Simulation summary

At the r2SCAN on HSE06 geometries level, a substitutional Fe dopant in diamond (C) (charge -1, spin 1/2, about C3v symmetry, nucleus: C with 4 C at 1.52 to 1.55 Å, 3.97 Å from the atom with the most spin, mean of 3 alike) (remark: in a test radical the isotropic part was over 25% off the all-electron value) shows an isotropic HFCC for ¹³C of 14.4 MHz and a dipolar ¹³C hyperfine coupling constant T (A∥ = a_iso + 2T) of 1.17 MHz.

According to PBEsol on HSE06 geometries, a C antisite on the Si site neighboring Sc replacing Si in 4H-SiC (4H polytype, charge 0, spin 1/2, on the hexagonal site of Si and the quasi-cubic site of Si, about Cs symmetry, nucleus: C with 4 Si at 1.88 Å, 2.9 Å from the atom with the most spin, mean of 2 alike) has an isotropic HFCC for ¹³C of 15.4 MHz, a dipolar ¹³C hyperfine coupling constant T (A∥ = a_iso + 2T) of 5.55 MHz and an atomic spin population (Voronoi partitioning) of 0.052 electrons.